Simulation summary

polar orthorhombic hafnium dioxide(100) surface (space group #29), 5.2 Å film / r2SCAN (remark: doubtful: the cells may differ in a second way, such as a distortion that only some of them made, so their differences needn't come from the stated change) / surface energy γ 1.47 J m⁻²
disodium selenide, film, in (110) orientation,, about 10 Å thick, with Li for the outermost Na / PBEsol / EA 3.04 eV